Simulation summary

r2SCAN+rVV10 run on YSn2Se4 [Cmcm, orthorhombic] finished: formation enthalpy = -0.99 eV per atom
r2SCAN run on LiIO2F2 [Cmcm] finished: formation enthalpy = -1.51 eV per atom
r2SCAN run on Mg6Pt2Sn [Immm, orthorhombic] finished: formation enthalpy = -0.51 eV per atom
r2SCAN+rVV10 run on Cs2Rb3AgCl6 [C2/m] finished: formation enthalpy = -1.97 eV per atom
r2SCAN+rVV10 run on K3NpV2Se6 [C2/m, monoclinic] finished: formation enthalpy = -1.39 eV per atom
r2SCAN+U run on Fr2KVF6 [R-3m] finished: formation enthalpy = -3.16 eV per atom
r2SCAN run on CsRhTiS3 [P21/m] finished: formation enthalpy = -1.24 eV per atom
r2SCAN run on Pt9In2Ga [P4/mmm, tetragonal] finished: formation enthalpy = -0.44 eV per atom
r2SCAN run on LaAuZn2Si [Imm2, orthorhombic] finished: formation enthalpy = -0.60 eV per atom
r2SCAN+rVV10 run on Ba2WS5 [I4mm, tetragonal] finished: formation enthalpy = -1.53 eV per atom
r2SCAN run on SmMn4Co8 [I4/mmm, tetragonal] finished: formation enthalpy = 0.06 eV per atom
r2SCAN+rVV10 run on Ba2N2Se [C2/c, monoclinic] finished: formation enthalpy = -1.37 eV per atom
r2SCAN+U run on Ca3CoAl4O10 [Pca21] finished: formation enthalpy = -3.15 eV per atom
r2SCAN run on HfZr3C2S2 [P3m1, trigonal] finished: formation enthalpy = -1.54 eV per atom
r2SCAN+U run on BaNi2Sc8O15 [Cmc21] finished: formation enthalpy = -3.45 eV per atom
r2SCAN run on Co2CuSi2 [P4/mbm, tetragonal] finished: formation enthalpy = -0.29 eV per atom